DFT results

Hf4MoPd3 (space group P4/mmm), (110) surface, 6.9 Å film by GGA-PBEsol (remark: doubtful) → density of states within about 0.2 eV of the Fermi level 1.136 states/eV per atom
Co4Pt4Ni (space group I4/mmm, tetragonal) by r²SCAN (remark: doubtful: it includes the strain energy of another functional's geometry) → formation energy -0.08 eV/atom
Ta2NbGa2 (space group P4/mbm), (100) surface, 13.7 Å film by SevenNet-l3i5 (machine-learned potential) → surface energy 2.43 J/m2
Ca2PbBr6, substitutional Se on the Br site (next to 1 Ca and 2 Pb) in a sheet, 1 out of 18 by r2SCAN+rVV10 → electron affinity 6.43 eV
SrMg5Y4 (space group P4/mmm, tetragonal), substitutional Lu on the Y site (next to 8 Mg and 6 Y), 1 out of 16 by HSE → substitution energy 0.15 eV
Mo2Sb3 (100) surface (space group C2/m, monoclinic), 5.9 Å thin film by GGA-PBEsol → density of states within about 0.2 eV of the Fermi level 0.399 states/eV per atom
InGa6Sb7 (space group P1, triclinic) by GGA-PBEsol → lattice constant a 4.366 Å, lattice constant b 9.750 Å, lattice constant c 10.68 Å
HfRh6Ge3P (space group P-6m2, hexagonal), substitutional Sn on the Ge site, 1 out of 9 by HISS → density of states within about 0.4 eV of the Fermi level 0.297 states/eV per atom
Ta3WCu4Al4 (space group Cm), Nb substituting for Ta (next to 7 Al, 5 Cu, 1 Ta and 3 W), 1 in 9 by r2SCAN+SOC → density of states within about 0.4 eV of the Fermi level 0.392 states/eV per atom
MoCr4 (100) surface (space group I4/m, tetragonal), 12.9 Å thin film by r²SCAN → density of states within about 0.2 eV of the Fermi level 0.778 states/eV per atom
AgBiOSe (space group P4/nmm, tetragonal) by HSEsol+SOC → calculated smallest direct gap 0.869 eV, hole mass (harmonic mean over directions) 0.384 m_e
Ti4AuC2As (11-20) surface (space group P-6m2, hexagonal), 4.6 Å thin film by HSE → work function 3.90 eV